dissociation of gaseous Mo(CO)₅(N₂) into Mo(CO)₅ and N₂ by r²SCAN-D4//ωB97X-D3(BJ) (remark: not checked against measurements) -> bond dissociation energy at 0 K 0.92 eV
the gas-phase dissociation CHF3 → CF3 + H by B2GP-PLYP-D3(BJ)//ωB97X-D3(BJ) (remark: not checked against measurements) -> bond dissociation energy at 0 K 4.42 eV
dissociation of MoCl$_{3}$(NH$_{2}$) into MoCl$_{2}$(NH$_{2}$) and Cl in the gas phase by B2GP-PLYP-D3(BJ)//ωB97X-D3(BJ) (remark: not checked against measurements) -> bond dissociation energy at 0 K 3.44 eV
gas-phase dissociation SbMe2(SMe) → SbMe2 + SMe by r²SCAN-D4//ωB97X-D3(BJ) (remark: not checked against measurements) -> bond dissociation energy at 0 K 2.45 eV
gas-phase dissociation MoMeCl3 → MoMeCl2 + Cl by r²SCAN-D4//ωB97X-D3(BJ) (remark: not checked against measurements) -> bond dissociation energy at 0 K 3.96 eV
the gas-phase dissociation ReOCl2 → ReOCl + Cl by ωB97M-V//ωB97X-D3(BJ) (remark: not checked against measurements) -> bond dissociation energy at 0 K 4.30 eV
Ga–SiH$_{3}$O bond cleavage in gas-phase Ga(OSiH$_{3}$) by PBE0-D3(BJ)//ωB97X-D3(BJ) (remark: not checked against measurements) -> bond dissociation energy at 0 K 4.86 eV
the gas-phase dissociation Sb(NH2)2 → Sb(NH2) + NH2 by ωB97M-V//ωB97X-D3(BJ) (remark: not checked against measurements; a ground state's spin is unsure) -> bond dissociation energy at 0 K 2.62 eV
the gas-phase dissociation AlMePh → AlMe + Ph by r²SCAN-D4//ωB97X-D3(BJ) (remark: not checked against measurements) -> bond dissociation energy at 0 K 2.42 eV
the gas-phase dissociation SiCl(NH2) → SiCl + NH2 by r²SCAN-D4//ωB97X-D3(BJ) (remark: not checked against measurements) -> bond dissociation energy at 0 K 4.32 eV
dissociation of OCH$_{3}$ into HCHO and H in the gas phase, parent molecule: methoxy radical by ωB97M-V//ωB97X-D3(BJ) (remark: not checked against measurements) -> bond dissociation energy at 0 K 0.95 eV
the gas-phase dissociation iPrCpH → iPrCp + H, parent molecule: 1-isopropylcyclopentadiene by CCSD(T)//ωB97X-D3(BJ) (remark: not checked against measurements) -> bond dissociation energy at 0 K 3.46 eV
RuI$_{2}$(CO) → RuI$_{2}$ + CO (gas phase) by CCSD(T)//ωB97X-D3(BJ) (remark: not checked against measurements) -> bond dissociation energy at 0 K 1.51 eV
the gas-phase dissociation Cu(nacnac)(NH3) → Cu(NH3) + nacnac, nacnac: N,N'-dimethyl-2,4-pentanediiminato by B2GP-PLYP-D3(BJ)//ωB97X-D3(BJ) (remark: not checked against measurements; spin-contaminated) -> bond dissociation energy at 0 K 4.05 eV
the gas-phase dissociation SiHClBrI → SiHClBr + I by B2GP-PLYP-D3(BJ)//ωB97X-D3(BJ) (remark: not checked against measurements) -> bond dissociation energy at 0 K 3.08 eV
InCl$_{3}$(NH$_{3}$) → InCl$_{3}$ + NH$_{3}$ (gas phase) by PBE0-D3(BJ)//ωB97X-D3(BJ) (remark: not checked against measurements) -> bond dissociation energy at 0 K 1.22 eV
the gas-phase dissociation Ti(GeH3)Cl3 → TiCl3 + GeH3 by B2GP-PLYP-D3(BJ)//ωB97X-D3(BJ) (remark: not checked against measurements) -> bond dissociation energy at 0 K 1.88 eV
the gas-phase dissociation LaCl2I → LaCl2 + I by CCSD(T)//ωB97X-D3(BJ) (remark: not checked against measurements; includes a large, rough spin-orbit shift) -> bond dissociation energy at 0 K 3.81 eV
gas-phase dissociation TaCl2(NMe2) → TaCl(NMe2) + Cl by CCSD(T)//ωB97X-D3(BJ) (remark: not checked against measurements; a ground state's spin is unsure) -> bond dissociation energy at 0 K 4.81 eV
dissociation of MnOCl$_{2}$ into MnOCl and Cl in the gas phase by ωB97M-V//ωB97X-D3(BJ) (remark: not checked against measurements; spin-contaminated) -> bond dissociation energy at 0 K 2.70 eV
the gas-phase dissociation Si(allyl)H3 → SiH3 + allyl by B2GP-PLYP-D3(BJ)//ωB97X-D3(BJ) (remark: not checked against measurements) -> bond dissociation energy at 0 K 3.03 eV
dissociation of AlHBr$_{2}$ into AlBr$_{2}$ and H in the gas phase by ωB97M-V//ωB97X-D3(BJ) (remark: not checked against measurements) -> bond dissociation energy at 0 K 3.53 eV
Ni(CO)$_{3}$(NH$_{3}$) → Ni(CO)$_{2}$(NH$_{3}$) + CO (gas phase) by B2GP-PLYP-D3(BJ)//ωB97X-D3(BJ) (remark: not checked against measurements) -> bond dissociation energy at 0 K 1.54 eV
the gas-phase dissociation GeH2F → GeHF + H by B2GP-PLYP-D3(BJ)//ωB97X-D3(BJ) (remark: not checked against measurements) -> bond dissociation energy at 0 K 1.81 eV
gas-phase dissociation IrCp(CO)(py) → IrCp(py) + CO, py: pyridine by PBE0-D3(BJ)//ωB97X-D3(BJ) (remark: not checked against measurements) -> bond dissociation energy at 0 K 1.36 eV
dissociation of SiFBr$_{2}$I into SiBr$_{2}$I and F in the gas phase by ωB97M-V//ωB97X-D3(BJ) (remark: not checked against measurements) -> bond dissociation energy at 0 K 6.34 eV
dissociation of gaseous Mo(CO)₂(PH₃) into Mo(CO)₂ and PH₃ by CCSD(T)//ωB97X-D3(BJ) (remark: not checked against measurements; some of this molecule's thresholds have a large triples correction; a ground state's spin is unsure) -> bond dissociation energy at 0 K 1.98 eV
gas-phase dissociation InBr3(OMe2) → InBr2(OMe2) + Br by B2GP-PLYP-D3(BJ)//ωB97X-D3(BJ) (remark: not checked against measurements) -> bond dissociation energy at 0 K 3.43 eV
gas-phase dissociation BCl3(SMe2) → BCl3 + Me2S by r²SCAN-D4//ωB97X-D3(BJ) (remark: not checked against measurements) -> bond dissociation energy at 0 K 0.68 eV
W(CO)$_{2}$(NH$_{3}$) → W(CO)(NH$_{3}$) + CO (gas phase) by r²SCAN-D4//ωB97X-D3(BJ) (remark: not checked against measurements) -> bond dissociation energy at 0 K 2.86 eV
the gas-phase dissociation GeMeCl3 → GeCl3 + CH3 by PBE0-D3(BJ)//ωB97X-D3(BJ) (remark: not checked against measurements) -> bond dissociation energy at 0 K 3.25 eV
gas-phase dissociation GeMeI2 → GeMeI + I by ωB97M-V//ωB97X-D3(BJ) (remark: not checked against measurements) -> bond dissociation energy at 0 K 1.35 eV